We ran r²SCAN+rVV10 on monoclinic Rb2BaHgCl6 (space group No. 14) and found that its per-atom electron population of the occupied Cl(3p) states is 5.7 and its occupied Cl 3p band center relative to the valence band maximum is -1.11 eV. We ran r²SCAN+rVV10 on C4H12BrP (space group P63mc) and found that its per-atom electron population of the occupied C(2p) states is 3.6, its per-atom electron population of the occupied H(1s) states is 0.6, its occupied H 1s band center relative to the valence band maximum is -5.00 eV, its per-atom electron population of the occupied P(3p) states is 2.5, its per-atom electron population of the occupied Br(4p) states is 5.8 and its occupied Br 4p band center relative to the valence band maximum is -0.12 eV. We ran r²SCAN on rhombohedral VCo4Ge2 (space group No. 166) and found that its per-atom electron population of the occupied Ge(4p) states is 3.2 and its band center ε_4p − E_F of occupied Ge states is -4.29 eV. When triclinic C26H34N2O4 (space group No. 1) is calculated with r²SCAN+rVV10, the per-atom electron population of the occupied C(2p) states is 2.9, the occupied C 2p band center relative to the valence band maximum is -4.19 eV, the per-atom electron population of the occupied H(1s) states is 0.7, the occupied H 1s band center relative to the valence band maximum is -4.60 eV, the per-atom electron population of the occupied O(2p) states is 4.4 and the occupied O 2p band center relative to the valence band maximum is -3.18 eV. When hexagonal UPdSn (space group No. 194) is calculated with r²SCAN, the per-atom electron population of the occupied U(6d) states is 2.8, the band center ε_6d − E_F of occupied U states is -3.06 eV, the per-atom electron population of the occupied U(5f) states is 3.0, the band center ε_5f − E_F of occupied U states is -0.90 eV, the per-atom electron population of the occupied Pd(4d) states is 9.2 and the band center ε_4d − E_F of occupied Pd states is -3.53 eV. We ran r²SCAN on tetragonal Sr4Mg3Ga (space group No. 123) and found that its per-atom electron population of the occupied Ga(4s) states is 1.7, its band center ε_4s − E_F of occupied Ga states is -5.62 eV, its per-atom electron population of the occupied Ga(4p) states is 2.9 and its band center ε_4p − E_F of occupied Ga states is -1.03 eV. When rhombohedral Sr3Pd6PtB2 (space group No. 166) is calculated with r²SCAN, the per-atom electron population of the occupied Pd(4d) states is 9.3, the band center ε_4d − E_F of occupied Pd states is -3.54 eV, the per-atom electron population of the occupied Pt(5d) states is 9.3, the band center ε_5d − E_F of occupied Pt states is -2.64 eV, the per-atom electron population of the occupied B(2p) states is 2.4 and the band center ε_2p − E_F of occupied B states is -4.43 eV. We ran r²SCAN on tetragonal NpCu4Al8 (space group No. 139) and found that its per-atom electron population of the occupied Np(6d) states is 3.1, its band center ε_6d − E_F of occupied Np states is -3.17 eV, its per-atom electron population of the occupied Np(5f) states is 4.2, its band center ε_5f − E_F of occupied Np states is -1.16 eV, its per-atom electron population of the occupied Cu(3d) states is 9.7 and its band center ε_3d − E_F of occupied Cu states is -4.28 eV. We ran r²SCAN on orthorhombic Ho3Ir3Ga8 (space group No. 71) and found that its per-atom electron population of the occupied Ga(4p) states is 2.2 and its band center ε_4p − E_F of occupied Ga states is -3.58 eV. When Sc3InO2 (space group Pmmn) is calculated with r²SCAN, the per-atom electron population of the occupied O(2p) states is 4.9 and the band center ε_2p − E_F of occupied O states is -6.45 eV. When tetragonal Nb5Si2As (space group No. 140) is calculated with r²SCAN, the per-atom electron population of the occupied Nb(4d) states is 4.4, the band center ε_4d − E_F of occupied Nb states is -2.80 eV, the per-atom electron population of the occupied Si(3p) states is 2.8, the band center ε_3p − E_F of occupied Si states is -4.23 eV, the per-atom electron population of the occupied As(4s) states is 1.4 and the band center ε_4s − E_F of occupied As states is -12.67 eV. When orthorhombic BaDy2NiO5 (space group No. 71) is calculated with r²SCAN+U, the per-atom electron population of the occupied Ba(5p) states is 5.9, the occupied Ba 5p band center relative to the valence band maximum is -11.87 eV, the per-atom electron population of the occupied Dy(5d) states is 1.3, the occupied Dy 5d band center relative to the valence band maximum is -3.12 eV, the per-atom electron population of the occupied Ni(3d) states is 8.2 and the occupied Ni 3d band center relative to the valence band maximum is -2.94 eV.